Computed values

compound	space group	theory	result
VOF$_{3}$	Pc	r²SCAN+rVV10	elastic tensor component C$_{46}$ -3.7 GPa
BaCaCdAs2	Cmc21	r²SCAN+rVV10	elastic tensor component C$_{11}$ 106 GPa; elastic tensor component C$_{12}$ 39.3 GPa; elastic tensor component C$_{13}$ 21.6 GPa; elastic tensor component C$_{22}$ 87.7 GPa; elastic tensor component C$_{23}$ 25.9 GPa; elastic tensor component C$_{33}$ 69.0 GPa
barium gallium tin phosphide (Ba2GaSnP)	P21/m, monoclinic	r²SCAN+rVV10	elastic tensor component C$_{11}$ 50.6 GPa; elastic tensor component C$_{12}$ 15.9 GPa; elastic tensor component C$_{13}$ 22.1 GPa; elastic tensor component C$_{22}$ 81.4 GPa; elastic tensor component C$_{23}$ 20.0 GPa; elastic tensor component C$_{33}$ 52.8 GPa
Ti$_{2}$RuRh	P4/mmm	DFT (r2SCAN)	elastic tensor component C$_{11}$ 323 GPa; elastic tensor component C$_{12}$ 167 GPa; elastic tensor component C$_{13}$ 168 GPa; elastic tensor component C$_{33}$ 316 GPa; elastic tensor component C$_{44}$ 79.5 GPa; elastic tensor component C$_{66}$ 94.1 GPa
CsTmZnTe$_{3}$	Cmcm	r²SCAN+rVV10	elastic tensor component C$_{44}$ 8.9 GPa; elastic tensor component C$_{55}$ 18.9 GPa; elastic tensor component C$_{66}$ 15.6 GPa
CrPd$_{4}$Pt$_{3}$	Immm	DFT (r2SCAN)	elastic tensor component C$_{11}$ 265 GPa; elastic tensor component C$_{12}$ 180 GPa; elastic tensor component C$_{13}$ 185 GPa; elastic tensor component C$_{22}$ 270 GPa; elastic tensor component C$_{23}$ 169 GPa; elastic tensor component C$_{33}$ 266 GPa
MgGa$_{6}$	P4/mmm	DFT (r2SCAN)	elastic tensor component C$_{11}$ 95.7 GPa; elastic tensor component C$_{12}$ 30.8 GPa; elastic tensor component C$_{13}$ 46.6 GPa; elastic tensor component C$_{33}$ 84.1 GPa; elastic tensor component C$_{44}$ 8.2 GPa; elastic tensor component C$_{66}$ 18.0 GPa
CaVP$_{4}$O$_{12}$	C2/c	r²SCAN+U	elastic tensor component C$_{44}$ 68.2 GPa; elastic tensor component C$_{55}$ 28.9 GPa; elastic tensor component C$_{66}$ 27.7 GPa; elastic tensor component C$_{15}$ 6.9 GPa; elastic tensor component C$_{25}$ -10.4 GPa; elastic tensor component C$_{35}$ -8.5 GPa
wurtzite-stannite Cu$_{2}$HgGeS$_{4}$	-	DFT (r2SCAN)	elastic tensor component C$_{11}$ 117 GPa; elastic tensor component C$_{12}$ 59.1 GPa; elastic tensor component C$_{13}$ 48.7 GPa; elastic tensor component C$_{22}$ 111 GPa; elastic tensor component C$_{23}$ 45.8 GPa; elastic tensor component C$_{33}$ 146 GPa
Y2InAl	P4/mmm	DFT (r2SCAN)	elastic tensor component C$_{11}$ 79.1 GPa; elastic tensor component C$_{12}$ 54.5 GPa; elastic tensor component C$_{13}$ 57.8 GPa; elastic tensor component C$_{33}$ 74.6 GPa; elastic tensor component C$_{44}$ 57.5 GPa; elastic tensor component C$_{66}$ 57.6 GPa
Ba$_{3}$Pd$_{4}$P$_{4}$	C2/m	DFT (r2SCAN)	elastic tensor component C$_{11}$ 136 GPa; elastic tensor component C$_{12}$ 69.9 GPa; elastic tensor component C$_{13}$ 51.5 GPa; elastic tensor component C$_{22}$ 134 GPa; elastic tensor component C$_{23}$ 53.4 GPa; elastic tensor component C$_{33}$ 84.1 GPa
CaY2MoO6	P1	r²SCAN+U	elastic tensor component C$_{24}$ 0.2 GPa; elastic tensor component C$_{25}$ -4.8 GPa; elastic tensor component C$_{26}$ -0.6 GPa; elastic tensor component C$_{34}$ 0.8 GPa; elastic tensor component C$_{35}$ -4.1 GPa; elastic tensor component C$_{36}$ 1.2 GPa